At the r²SCAN+rVV10 level, Sr2P in #166 shows a colour parameter L* of 57, a CIELAB red-green coordinate a* of -10, a CIELAB yellow-blue coordinate b* of -7 and a C* (CIELAB color) of 13. At the r2SCAN level, ZrFe5 in #191 shows a ratio of absorption cross-section to particle volume for a small sphere suspended in water at wavelengths of 400 to 700 nm of 14 μm²/μm³ and a ratio of absorption cross-section to particle volume for a small sphere suspended in water at wavelengths of 700 to 1350 nm of 4.2 μm²/μm³.